Simulation summary

Q: What does r²SCAN give for V2ZrHfSi4 (Pmm2) (at 2.5 GPa)?
A: The density of states within about 0.2 eV of the Fermi energy is 0.429 states/eV per atom.

Q: What does PBEsol give for BiPb (C2/m) (+1% uniaxial deformation along [100], cell otherwise fixed)?
A: The density of states within about 0.2 eV of the Fermi energy is 0.542 states/eV per atom.

Task: estimate the LAK result for AuTe2I (Pmma) (-3% biaxial strain in the (001) plane) (remark: doubtful).
Answer: density of states within about 0.2 eV of the Fermi energy 0.100 states/eV per atom

Q: What does optB86b-vdW give for TiCo (Pm-3m)?
A: The density of states within about 0.2 eV of the Fermi energy is 1.095 states/eV per atom, the average band velocity magnitude at EF is 3.180 10⁵ m/s, the spin polarization near the Fermi level is 16.16 % and the largest local magnetic moment (spin contribution) is 0.755 Bohr magnetons.

Task: estimate the PBE result for PbNb3 (Pm-3m) (remark: doubtful: the k-mesh, or the interpolation on it, may be too coarse).
Answer: density of states within about 0.2 eV of the Fermi energy 1.042 states/eV per atom and average band velocity magnitude at EF 3.164 10⁵ m/s

Q: What does PBE give for Sn3ScSi4 (Pm-3m) (ε_biax = +1.5% in the (001) plane)?
A: The density of states within about 0.2 eV of the Fermi energy is 0.616 states/eV per atom, the E_strain is 4.107 meV atom⁻¹ and the ⟨σ∥⟩ (tension positive) is 2.084 GPa.

Q: What does vdW-DF-cx give for Cd3Au (Pm-3m) (ε_biax = -0.8% in the (001) plane)?
A: The density of states within about 0.2 eV of the Fermi energy is 0.283 states/eV per atom.

Task: estimate the GFN1-xTB (tight binding) result for Si4CGe3 (Amm2) (+0.8% [010] uniaxial strain).
Answer: density of states within about 0.2 eV of the Fermi energy 0.158 states/eV per atom, E_strain 0.466 meV atom⁻¹ and σ_uniaxial (tensile > 0) 0.971 GPa

Task: estimate the r²SCAN result for Ni5PtMn4 (P4/mmm).
Answer: density of states within about 0.2 eV of the Fermi energy 0.704 states/eV per atom, spin polarization near the Fermi level -59.30 % and largest local magnetic moment (spin contribution) 3.708 Bohr magnetons

Task: estimate the TPSS result for RePtSe2Te2 (Pm).
Answer: density of states within about 0.2 eV of the Fermi energy 0.505 states/eV per atom

Task: estimate the PBEsol result for PbFe2BaO6 (P4/mmm) (remark: doubtful).
Answer: density of states within about 0.2 eV of the Fermi energy 0.245 states/eV per atom and spin polarization near the Fermi level -11.26 %

Task: estimate the r²SCAN result for 3C-RuBaO3.
Answer: density of states within about 0.2 eV of the Fermi energy 0.244 states/eV per atom, spin polarization near the Fermi level -50.40 % and largest local magnetic moment (spin contribution) 1.623 Bohr magnetons

Q: What does r2SCAN+D3(BJ) give for ReSTe (P-6m2)?
A: The density of states within about 0.2 eV of the Fermi energy is 0.808 states/eV per atom.

Q: What does LDA give for B1 ScN (constrained to the HfN lattice)?
A: The density of states within about 0.2 eV of the Fermi energy is 0.032 states/eV per atom.

Q: What does RPBE give for NbTaP2 (Imm2)?
A: The density of states within about 0.2 eV of the Fermi energy is 0.188 states/eV per atom and the average band velocity magnitude at EF is 3.535 10⁵ m/s.

Q: What does PBE give for SnWMn (P63/mmc) (constrained to the MnFeSn lattice)?
A: The density of states within about 0.2 eV of the Fermi energy is 0.594 states/eV per atom, the spin polarization near the Fermi level is -1.29 % and the largest local magnetic moment (spin contribution) is 2.122 Bohr magnetons.

Task: estimate the revPBE result for Sn6In2CuAu (C2) (remark: doubtful).
Answer: density of states within about 0.2 eV of the Fermi energy 0.403 states/eV per atom

Task: estimate the revTPSS result for CuSn2CdO4 (Pm).
Answer: density of states within about 0.2 eV of the Fermi energy 0.144 states/eV per atom

Q: What does PBEsol give for Zn2SnSe2Te (Imm2)?
A: The density of states within about 0.2 eV of the Fermi energy is 0.271 states/eV per atom.

Task: estimate the PBEsol result for HfWZrC3 (P3m1) (constrained to the ZrWTaC3 lattice).
Answer: density of states within about 0.2 eV of the Fermi energy 0.250 states/eV per atom

Q: What does revPBE give for Ir2Pt2GeSi3 (Pm) (constrained to the Pt2Ni2GeSi3 lattice)?
A: The density of states within about 0.2 eV of the Fermi energy is 0.154 states/eV per atom.

Q: What does PBE give for WN (P63/mmc)?
A: The density of states within about 0.2 eV of the Fermi energy is 0.397 states/eV per atom and the average band velocity magnitude at EF is 8.003 10⁵ m/s.

Task: estimate the r²SCAN result for TiLaO2S (P4/mmm) (at 12 GPa).
Answer: density of states within about 0.2 eV of the Fermi energy 0.335 states/eV per atom

Q: What does PBEsol give for Nb2LiNaS6 (R32)?
A: The density of states within about 0.2 eV of the Fermi energy is 0.120 states/eV per atom.

Task: estimate the PBEsol result for Heusler Pd2MnSb.
Answer: density of states within about 0.2 eV of the Fermi energy 0.436 states/eV per atom, average band velocity magnitude at EF 5.336 10⁵ m/s, spin polarization near the Fermi level -15.53 %, elastic constant C11 138.0 GPa, elastic constant C12 147.2 GPa and elastic constant C44 60.54 GPa

Q: What does PBEsol give for Mo3HfN4 (P-3m1)?
A: The density of states within about 0.2 eV of the Fermi energy is 0.362 states/eV per atom.

Task: estimate the r2SCAN+SOC result for a sheet of MoReS4 (+3% biaxial strain in its plane).
Answer: density of states within about 0.2 eV of the Fermi energy 0.386 states/eV per atom

Q: What does PBE give for Pt2SiGe (Pmc21) (+1.5% uniaxial deformation along [100], cell otherwise fixed)?
A: The density of states within about 0.2 eV of the Fermi energy is 0.249 states/eV per atom, the E_strain is 2.183 meV atom⁻¹ and the σ_uniaxial (tensile > 0) is 3.089 GPa.

Q: What does PBEsol give for NiRu (C2/m)?
A: The density of states within about 0.2 eV of the Fermi energy is 1.185 states/eV per atom, the average band velocity magnitude at EF is 3.257 10⁵ m/s, the Drude plasma energy ħω_p averaged over directions is 5.995 eV and the orientation-averaged ρλ product is 5.621 10⁻¹⁶ Ω m².

Q: What does WC give for FeMnCr4B4 (P4/m)?
A: The density of states within about 0.2 eV of the Fermi energy is 0.765 states/eV per atom, the spin polarization near the Fermi level is 1.12 % and the largest local magnetic moment (spin contribution) is 1.443 Bohr magnetons.

Q: What does r²SCAN give for TaCrS4 (P-6m2) (ε_biax = +4.5% in the (0001) plane)?
A: The density of states within about 0.2 eV of the Fermi energy is 0.598 states/eV per atom.

Q: What does PBE give for CrSi (P63/mmc)?
A: The density of states within about 0.2 eV of the Fermi energy is 0.520 states/eV per atom, the average band velocity magnitude at EF is 2.216 10⁵ m/s, the spin polarization near the Fermi level is 48.74 %, the largest local magnetic moment (spin contribution) is 1.847 Bohr magnetons and the energy per atom referenced to the P213 structure is 739.5 meV atom⁻¹.